Computed values

KMgBr2Cl [P21/m] / r²SCAN+rVV10 / hole mass (at 19° from c) 2.5 m_e / hole mass (along b) 5.0 m_e / hole mass (at 19° from the normal to the bc plane) 9.4 m_e
Ca₂Pd₄GeSb₃ [P4̄m2] / r2SCAN / electrons per atom (filled shells, Pd 4d) 9.4 / band centre from the Fermi level (filled shells, Pd 4d) -3.42 eV / electrons per atom (filled shells, Ge 4s) 1.7 / band centre from the Fermi level (filled shells, Ge 4s) -8.15 eV / electrons per atom (filled shells, Ge 4p) 2.9 / band centre from the Fermi level (filled shells, Ge 4p) -3.17 eV
K₂LaPaTe₄ [P2/m] / r²SCAN+rVV10 / energy of formation -1.43 eV/atom
Y₆BiP₂S₃ [C2/m] / r2SCAN / energy of formation -1.93 eV/atom
KTcCl₃ [C2/c] / r²SCAN+rVV10 / elastic constant (C11) 38.7 GPa / elastic constant (C12) 14.6 GPa / elastic constant (C13) 9.5 GPa / elastic constant (C22) 47.9 GPa / elastic constant (C23) 14.7 GPa / elastic constant (C33) 46.6 GPa
Y₃Ag₄Si₄ [Immm] / r2SCAN / mean Bader charge (Y) 1.70 e / mean Bader charge (Ag) -0.50 e / mean Bader charge (Si) -0.77 e
C₁₆H₁₀N₄O₂ [P1̄] / r²SCAN+rVV10 shifted to the HSE06 gap / refractive index at long wavelengths 1.87 / electronic permittivity 3.49 / refractive index at 589 nm 1.94 / birefringence at long wavelengths 0.315 / birefringence at 589 nm 0.367 / Abbe number 16
CaNi₂Ge [P6₃/mmc] / r2SCAN / field gradient Vzz (Ca) -3.66 ×10²¹ V/m² / field gradient's asymmetry (Ca) 0.00 / quadrupole coupling size (Ca) 3.61 MHz / highest NQR line (Ca) 0.773 MHz / field gradient Vzz (Ni) 3.31 ×10²¹ V/m² / field gradient's asymmetry (Ni) 0.00
K₅LiBr₆ [C2/m] / r²SCAN+rVV10 / field gradient Vzz (Li) -0.012 ×10²¹ V/m² / field gradient's asymmetry (Li) 0.13 / quadrupole coupling size (Li) 0.012 MHz / highest NQR line (Li) 0.006 MHz
K3Tl2PaSe6 [C2/m] / r²SCAN+rVV10 / sunlight absorbed by an opaque piece 73 % / daylight through a 10 nm film 62 % / width of hyperbolic range 0.60 eV / mean interband ε2 from 800 to 2500 nm 2.1
Ni₆Pt [C2/m] / r2SCAN / states at Fermi level with spin-orbit coupling 1.24 per eV per atom / cohesive energy with spin-orbit coupling 4.67 eV/atom
Ba₅Sb₂P [C2/c] / HSE06 / calculated band gap 0.09 eV
LaOsN3 [P21/c] / r2SCAN / nearest neighbours (Os–N) 1.75 Å / nearest neighbours (La–N) 2.50 Å
BaCaCdSe₃ [Cmcm] / r²SCAN+rVV10 / electron density of states mass 0.42 m_e / effective density of conduction states at 300 K 6.8e+18 per cm³ / distance to the next conduction band 0.21 eV / hole mass 0.92 m_e / hole density of states mass 1.3 m_e / effective density of valence states at 300 K 3.6e+19 per cm³
Rb₂ZrSe₃ [Cmcm] / r²SCAN+rVV10 / hole mass (along c) 0.26 m_e / hole mass (along b) 1.3 m_e / hole mass (along a) 19 m_e
NiPt₃ [Pmmn] / r2SCAN / resistivity times mean free path along worst axis 10.4 ×10⁻¹⁶ Ω m² / spin polarisation of current -1 %